Ti3Co5 [#55], neutral H interstitial defect (H_i), Ti-rich environment, 32 atoms per supercell / SOGGA (remark: doubtful: it includes the strain energy of another functional's geometry) / energy of formation: -0.35 eV
TaTe2 [R3m], sheet, 1 layer / rVV10 / work function φ: 5.02 eV
cubic perovskite CsCaH3 / vdW-DF / isotropic Poisson ratio (VRH): 0.164 / polycrystalline longitudinal sound velocity: 4.103 km/s / shear sound speed (polycrystalline): 2.602 km/s / elastic Debye temperature θD: 311.0 K
Ba2SH2 [P-3m1], (11-20) surface, 8.9 Å film / LDA / VBM depth below vacuum: 4.00 eV
MnNi5Zn6 [#71], (001) facet, film 11.3 angstroms in thickness / HISS / density of states within about 0.2 eV of the Fermi energy: 0.259 states/eV per atom / spin polarization near EF: -7.09 % / largest single-site spin moment (m_max): 4.161 μB
Ti3Mo2Si3 [Amm2], neutral Si vacancy (site 3 of 4), 32-atom cell / N12 / density of states within about 0.4 eV of the Fermi energy: 0.826 states/eV per atom
RaThN2 [#194], neutral antisite Th on the Ra sublattice (Th_Ra), 32-atom cell, chemical potentials of the pure elements / PBEsol (remark: doubtful) / energy of formation: -1.83 eV
MnCo4Ga5 [#123], (110) facet, film 4.0 angstroms in thickness / HSE06 / theoretical bandgap: 0.00 eV
SrAcO2I [#107] / HSE06 / compression modulus: 33 GPa
MgZn3S4 [P3m1], neutral Zn vacancy (site 5 of 6), 48-atom cell / LDA (remark: doubtful: the moment doesn't fit the electron count, so bands are partly filled on this k-mesh) / net spin magnetisation per cell: 0.756 μB / largest single-site spin moment (m_max): 0.106 μB
CrMnFeNi5 [Immm] / PET-OMat-S (machine-learned potential) / atomic volume: 11.4 Å³/atom
TaS5 [#11], two-dimensional structure, number of layers: 2 / rVV10 / cleavage energy Ecl: 0.35 J/m^2